[DD-r2SCANH] La2SeSO6Cl2 (Pm, No. 6): theoretical electronic band gap = 7.44 eV
[G0W0+BSE] SrO2 (Cmcm, No. 63): binding energy Eb of the lowest-energy direct exciton = 2.523 eV, BSE refractive index at 589 nm = 1.656
[r2SCAN] InPS4 (I-4, No. 82), under uniaxial strain of +1.5% in the [001] direction: energy difference ΔE with respect to the unstrained lattice = 0.273 meV atom⁻¹, uniaxial tensile stress (negative in compression) = 0.230 GPa
[r2SCAN] Zr3Nb2WN6 (P3m1, No. 156): formation energy = -1.34 eV atom⁻¹
[HSE06] MnCr2CuN (P4/mmm, No. 123): net magnetic moment μ = 2.21 Bohr magnetons per atom
[PBEsol] Bi2Ir (Fm-3m, No. 225): mean density of states in a window of roughly ±0.2 eV centred on EF = 0.543 states/eV per atom, mean carrier speed at the Fermi energy = 7.436 10⁵ m/s, Voigt–Reuss–Hill shear modulus = 35.65 GPa, E_VRH = 96.73 GPa, single-crystal elastic constant C11 = 189.2 GPa, single-crystal elastic constant C12 = 74.26 GPa
[PBEsol] LiYRhSb (F-43m, No. 216): electron effective mass m* = 0.39 m0
[PET-MAD-S 1.6 (machine-learned potential)] NaSe (P-62m): formation energy = -0.98 eV atom⁻¹; vs experiment: formation enthalpy = -46.4 kcal/mol, or -1.01 eV/atom (298 K)
[vdW-DF-cx] CdHg4Te5 (I-4m2): theoretical electronic band gap = 0.00 eV; vs experiment: Hg0.8Cd0.2Te (alloy, F-43m): band gap = 0.16 eV (298 K, optical absorption)
[HSE06] Sr3P2 (P-3m1, No. 164): theoretical minimum direct energy gap = 1.827 eV
[HSE06+BSE] ordered Zn0.75Cd0.25O2 (R-3, No. 148): binding energy Eb of the lowest-energy direct exciton = 0.973 eV, lowest optically allowed excitonic transition energy = 3.303 eV, BSE refractive index at 589 nm = 1.955
[TASK] Ta2WO8 (Cm, No. 8), (001) plane strained biaxially by +2.25%: theoretical minimum direct energy gap = 2.465 eV